compound, space group, case, theory, remark, result
NiAu₂AgIn, No. 156, -, LDA, -, mean density of states in a window of roughly ±0.2 eV centred on E_F 0.495 states/eV per atom
Zn2Sc2Zr, I4/mmm, -, TM, -, mean density of states in a window of roughly ±0.2 eV centred on E_F 0.864 states/eV per atom
Pd3Zn, Pm-3m, -, LDA, doubtful, mean density of states in a window of roughly ±0.2 eV centred on E_F 0.987 states/eV per atom
Cd₂AgZn, No. 6, -, HSE06, -, mean density of states in a window of roughly ±0.2 eV centred on E_F 0.226 states/eV per atom
Fe2C, I4/mcm, on the lattice of Fe2B, r2SCAN+rVV10, -, mean density of states in a window of roughly ±0.2 eV centred on E_F 0.545 states/eV per atom; near-E_F spin polarization -32.22 %; largest local magnetic moment (spin contribution) 2.644 Bohr magnetons
TiAlSb, No. 129, -, r2SCAN+SOC, -, mean density of states in a window of roughly ±0.2 eV centred on E_F 0.737 states/eV per atom
ScO₂, No. 2, -, PBEsol, -, mean density of states in a window of roughly ±0.2 eV centred on E_F 0.312 states/eV per atom
1T-NbTe2, P-3m1, -, r2SCAN+D3(BJ), -, mean density of states in a window of roughly ±0.2 eV centred on E_F 0.633 states/eV per atom; mean carrier speed at the Fermi energy 4.525 10⁵ m/s
NbZrTa₂Si₂, No. 42, constrained to the HfZrTa₂Si₂ lattice, HSE06, -, mean density of states in a window of roughly ±0.2 eV centred on E_F 0.498 states/eV per atom
In₃Ga, No. 221, -, HSE06, "doubtful: differences from other cells or methods may come from unequal k-meshes, smearings or other settings", mean density of states in a window of roughly ±0.2 eV centred on E_F 0.414 states/eV per atom; mean carrier speed at the Fermi energy 12.59 10⁵ m/s
HfSn₂, No. 140, -, LDA, -, mean density of states in a window of roughly ±0.2 eV centred on E_F 0.526 states/eV per atom
CaYPd₄Mg₂, No. 187, -, LDA, -, mean density of states in a window of roughly ±0.2 eV centred on E_F 0.419 states/eV per atom
Nb2WCN2, Amm2, +3% shear strain between [010] and [001], optB88-vdW, -, mean density of states in a window of roughly ±0.2 eV centred on E_F 0.175 states/eV per atom; ΔE vs. the undeformed cell 5.784 meV/atom; τ_shear 5.779 GPa
GaSe, No. 194, -, rev-vdW-DF2, -, mean density of states in a window of roughly ±0.2 eV centred on E_F 0.412 states/eV per atom; mean carrier speed at the Fermi energy 6.581 10⁵ m/s; E − E(R3̄m) 247.9 meV/atom
InGa₃NAs₃, No. 6, "+3% (010) biaxial strain, out-of-plane dimension fixed", r2SCAN+D3(BJ), -, "mean density of states in a window of roughly ±0.2 eV centred on E_F 0.045 states/eV per atom; ΔE vs. the undeformed cell 22.61 meV/atom; average in-plane normal stress (+ tensile, − compressive) 5.535 GPa"
ScNbP₂, No. 160, -, r²SCAN, -, mean density of states in a window of roughly ±0.2 eV centred on E_F 0.073 states/eV per atom
FePdAl₂, No. 123, -, r2SCAN+SOC, -, mean density of states in a window of roughly ±0.2 eV centred on E_F 0.223 states/eV per atom
Ta₄FeCo, No. 97, -, HSE06, -, mean density of states in a window of roughly ±0.2 eV centred on E_F 0.655 states/eV per atom
Sc₂Cu₃Ga, No. 166, -, r²SCAN, -, mean density of states in a window of roughly ±0.2 eV centred on E_F 0.572 states/eV per atom
AuSb, No. 225, -, PBEsol, -, mean density of states in a window of roughly ±0.2 eV centred on E_F 0.478 states/eV per atom; mean carrier speed at the Fermi energy 12.85 10⁵ m/s; direction-averaged ω_p 9.870 eV; direction-averaged ρλ 6.897 10⁻¹⁶ Ω m²
TiWCoCu, No. 47, +2% strain applied along the [001] axis, HISS, -, mean density of states in a window of roughly ±0.2 eV centred on E_F 0.570 states/eV per atom; mean carrier speed at the Fermi energy 4.787 10⁵ m/s; ΔE vs. the undeformed cell 1.848 meV/atom; uniaxial stress (tension positive) 2.982 GPa
InRhPdZn, No. 216, constrained to the CdRhPdZn lattice, LDA (VWN), -, mean density of states in a window of roughly ±0.2 eV centred on E_F 0.494 states/eV per atom; mean carrier speed at the Fermi energy 5.314 10⁵ m/s
LaNi₂P₂, No. 139, constrained to the ZrNi₂P₂ lattice, WC, -, mean density of states in a window of roughly ±0.2 eV centred on E_F 0.294 states/eV per atom
Ba₂NiAgAs₂, No. 187, -, PBEsol, -, mean density of states in a window of roughly ±0.2 eV centred on E_F 0.629 states/eV per atom; shear modulus (VRH average) 29.90 GPa; aggregate Young's modulus Y (VRH) 76.95 GPa; elastic tensor component C11 111.5 GPa; elastic tensor component C12 55.06 GPa; elastic tensor component C13 33.12 GPa